Computed values

[DFT (PBEsol)] SrAu2ZnAl (F222): DOS within ~0.4 eV of EF = 0.468 states/eV per atom
[MS1] Fe3Ge (Fm-3m), point defect Ag(Fe) (next to 4 Fe and 4 Ge), 8.33% Ag: DOS within ~0.4 eV of EF = 0.575 states/eV per atom, spin polarisation of the electronic states near the Fermi level = -10.38 %, total spin magnetic moment of the cell = 23.14 μ_B, largest atomic spin magnetic moment = 2.553 μ_B